Calculated properties

We ran r²SCAN on LaRuAl in Pnma and found that its orbital-resolved DOS at E_F for La 5d (eV⁻¹ per La atom) is 0.53, its orbital-resolved DOS at E_F for La 4f (eV⁻¹ per La atom) is 0.077, its orbital-resolved DOS at E_F for Ru 4d (eV⁻¹ per Ru atom) is 0.61 and its orbital-resolved DOS at E_F for Al 3p (eV⁻¹ per Al atom) is 0.42.
When monoclinic Au2 La3 Sn4 in C2/m is calculated with r²SCAN, the ⟨q_Bader⟩(La) is 1.55 e, the ⟨q_Bader⟩(Au) is -1.22 e and the ⟨q_Bader⟩(Sn) is -0.55 e.
We ran r²SCAN on cubic Rh3 Ti5 in Im-3m and found that its unscreened plasma frequency is 3.60 eV, its root mean square (RMS) electron velocity on the Fermi surface is 2.48 ×10⁵ m/s and its ρ_0λ product is 10.7 ×10⁻¹⁶ Ω m².
When Ta3VSe8 in R-3m is calculated with r2SCAN+rVV10, the Bader volume averaged over Ta sites is 13.3 Å³, the Bader volume averaged over V sites is 10.4 Å³ and the Bader volume averaged over Se sites is 27.6 Å³.